First-principles data

We ran r²SCAN+rVV10 on C15H14O5S in P-1 and found that its electron mass (at 4° from [110]) is 22 m_e.
When NbNi6Cu in P-6m2 is calculated with r2SCAN meta-GGA, the permittivity at 633 nm (ε1) is -0.91 and the permittivity at 633 nm (ε2) is 31.
We ran r²SCAN+rVV10 on C16H9MnO6 in P-1 and found that its mean Bader basin volume (Mn) is 9.0 Å³, its mean Bader basin volume (H) is 5.4 Å³, its mean Bader basin volume (C) is 10.0 Å³ and its mean Bader basin volume (O) is 18.0 Å³.
We ran r²SCAN+U on the manganese protactinium oxide Mn3PaO8 in C2/m and found that its calculated band gap with spin-orbit coupling is 0.00 eV.